| formula | system | functional | remark | result |
|---|---|---|---|---|
| gaseous GeCl2(dmp) | name: dichloro(3-dimethylaminopropyl)germanium | ωB97M-V//ωB97X-D3(BJ) | not checked against measurements | adiabatic electron affinity (rearranged anion) 2.60 eV |
| gaseous AlCl2(dmae) | name: dichloro(2-dimethylaminoethoxo)aluminium | ωB97M-V//ωB97X-D3(BJ) | not checked against measurements; the ion is at best metastable; a dipole-bound anion wouldn't show in this basis | EA_ad -0.54 eV |
| gaseous WOI | name: iodooxotungsten | r2SCAN-D4//ωB97X-D3(BJ) | not checked against measurements; a ground state's spin is unsure | EA_ad 1.56 eV |
| gaseous Ru(PhEt)(C4H6) | name: (butadiene)(ethylbenzene)ruthenium | ωB97M-V//ωB97X-D3(BJ) | not checked against measurements; the ion is at best metastable | EA_ad -0.64 eV; anion vertical detachment energy 0.22 eV |
| gaseous COF2 | name: carbonyl fluoride | CCSD(T)//ωB97X-D3(BJ) | not checked against measurements | EA_ad -0.01 eV; anion vertical detachment energy 1.90 eV |
| gaseous SiMe(OMe) | name: methoxo(methyl)silicon | r2SCAN-D4//ωB97X-D3(BJ) | not checked against measurements; more diffuse functions might bind the anion more; the ion is at best metastable | EA_ad 0.30 eV; anion vertical detachment energy 0.45 eV |
| gaseous Rh(EtCp)(cod) | name: (1,5-cyclooctadiene)(ethylcyclopentadienyl)rhodium | r2SCAN-D4//ωB97X-D3(BJ) | not checked against measurements; the ion is at best metastable | EA_ad -0.17 eV; anion vertical detachment energy 0.26 eV |
| gaseous Y(iPr-fmd)2 | name: bis(N,N'-diisopropylformamidinato)yttrium | r2SCAN-D4//ωB97X-D3(BJ) | not checked against measurements; a ground state's spin is unsure; more diffuse functions might bind the anion more; the ion is at best metastable | EA_ad -0.25 eV; anion vertical detachment energy 0.03 eV |
| gaseous SiH3(OAc) | name: (acetato)silane | ωB97M-V//ωB97X-D3(BJ) | not checked against measurements; the ion is at best metastable | EA_ad -0.56 eV; anion vertical detachment energy 1.38 eV |
| gaseous NiH | name: nickel monohydride | r2SCAN-D4//ωB97X-D3(BJ) | not checked against measurements; a ground state's spin is unsure | EA_ad 0.61 eV; anion vertical detachment energy 0.69 eV |
| gaseous IrH(PF3) | name: hydrido(trifluorophosphine)iridium | ωB97M-V//ωB97X-D3(BJ) | not checked against measurements; includes a large, rough spin-orbit shift | EA_ad 2.32 eV |
| gaseous Nb(NH2)4 | name: tetraamidoniobium | B2GP-PLYP-D3(BJ)//ωB97X-D3(BJ) | not checked against measurements; a ground state's spin is unsure; the ion is at best metastable | EA_ad -0.42 eV; anion vertical detachment energy 0.62 eV |